Formula, Symmetry, System, Theory, D(E) averaged from about 0.4 eV below to about 0.4 eV above E_F [states/eV per atom]
ZnNiAs, F-43m, "Pd-on-Ni substitution, 1 in 8", DFT (PBEsol), 0.394